Simulation summary

We ran r2SCAN meta-GGA on L12 NbRh<sub>3</sub> and found that its 11 component of the elastic stiffness tensor in Voigt notation is 432 GPa, its 12 component of the elastic stiffness tensor in Voigt notation is 196 GPa and its 44 component of the elastic stiffness tensor in Voigt notation is 193 GPa. When MgZr<sub>2</sub>TiN (P4/mmm) is calculated with r2SCAN meta-GGA, the 11 component of the elastic stiffness tensor in Voigt notation is 242 GPa, the 12 component of the elastic stiffness tensor in Voigt notation is 64.1 GPa, the 13 component of the elastic stiffness tensor in Voigt notation is 86.2 GPa, the 33 component of the elastic stiffness tensor in Voigt notation is 260 GPa, the 44 component of the elastic stiffness tensor in Voigt notation is 82.3 GPa and the 66 component of the elastic stiffness tensor in Voigt notation is 58.6 GPa. When ZrTa2Te6 (C2/m) is calculated with r2SCAN+rVV10, the 11 component of the elastic stiffness tensor in Voigt notation is 40.0 GPa, the 12 component of the elastic stiffness tensor in Voigt notation is 18.3 GPa, the 13 component of the elastic stiffness tensor in Voigt notation is 16.8 GPa, the 22 component of the elastic stiffness tensor in Voigt notation is 93.9 GPa, the 23 component of the elastic stiffness tensor in Voigt notation is 13.9 GPa and the 33 component of the elastic stiffness tensor in Voigt notation is 83.3 GPa. We ran r2SCAN meta-GGA on WPd<sub>6</sub>Ga (P4/mmm) and found that its 11 component of the elastic stiffness tensor in Voigt notation is 284 GPa, its 12 component of the elastic stiffness tensor in Voigt notation is 163 GPa, its 13 component of the elastic stiffness tensor in Voigt notation is 159 GPa, its 33 component of the elastic stiffness tensor in Voigt notation is 275 GPa, its 44 component of the elastic stiffness tensor in Voigt notation is 92.8 GPa and its 66 component of the elastic stiffness tensor in Voigt notation is 108 GPa.